Calculated properties

HSE06-D3(BJ)//r2SCAN+rVV10 gives a neutral Ge atom on In's site in H-terminated InP(001)-(2×2) (one hydrogen atom per dimer, 1.39 nm² surface cell) (remark: r2SCAN+rVV10 missed its lab check) a segregation energy from the tenth atomic layer to the second atomic layer (negative if favourable) of -0.44 eV, a segregation energy from the tenth atomic layer to the fourth atomic layer (negative if favourable) of -0.22 eV, a segregation energy from the tenth atomic layer to the sixth atomic layer (negative if favourable) of -0.05 eV and a segregation energy from the tenth atomic layer to the eighth atomic layer (negative if favourable) of -0.02 eV.

r2SCAN+rVV10 predicts that a neutral Al atom on Ga's site in H-terminated GaP(001)-(2×2) (one hydrogen atom per dimer, 1.18 nm² surface cell) (remark: this method missed its lab check) has a segregation energy from the tenth atomic layer to the second atomic layer (negative if favourable) of 0.03 eV, a segregation energy from the tenth atomic layer to the fourth atomic layer (negative if favourable) of -0.02 eV, a segregation energy from the tenth atomic layer to the sixth atomic layer (negative if favourable) of 0.00 eV and a segregation energy from the tenth atomic layer to the eighth atomic layer (negative if favourable) of 0.00 eV.

HSE06-D3(BJ)//r2SCAN+rVV10 predicts that a neutral Zn atom on In's site in H-covered InP(001)-2×2 (one H on each dimer, 1.39 nm² cell) (remark: r2SCAN+rVV10 missed its lab check; a carrier lies partly on the slab's underside; its electronic state is in doubt) has a segregation energy from the tenth atomic layer to the second atomic layer (negative if favourable) of -0.16 eV, a segregation energy from the tenth atomic layer to the fourth atomic layer (negative if favourable) of -0.18 eV, a segregation energy from the tenth atomic layer to the sixth atomic layer (negative if favourable) of -0.04 eV and a segregation energy from the tenth atomic layer to the eighth atomic layer (negative if favourable) of -0.03 eV.